{"compound": "La7Be3B39", "space_group": "R3", "method": "r2SCAN meta-GGA", "mean atomic volume [Å3/atom]": 10.6}